Computed values

| crystal | space group | case | theory | remark | result |
|---|---|---|---|---|---|
| Ta2AlC | P63/mmc | B migration by the interstitial mechanism, at rest B takes a site of C and pushes that atom out, at the highest saddle for diffusion within the (001) plane, B next to 3 Al and 2 Ta | r2SCAN meta-GGA | - | lower vibrational energy ħω of B perpendicular to the migration path (host atoms fixed) 57 meV; vibrational quantum of B for the higher of two modes orthogonal to the reaction coordinate (rigid host) 91 meV |
| V | Im-3m, cubic | interstitial B (B_{i}), energetically preferred site, B with 6 neighboring V | r2SCAN meta-GGA | run without spin, though r2SCAN would give the crystal moments | B LVM energy (lowest of 3 modes, fixed host) 69 meV; second-lowest of the three local vibrational mode energies of B (host atoms fixed) 69 meV; energy of the highest of the three local vibrational modes of B in a frozen host lattice 92 meV |